DFT results

calcium tantalum oxynitride (space group No. 9); r2SCAN meta-GGA; formation energy: -2.61 eV per atom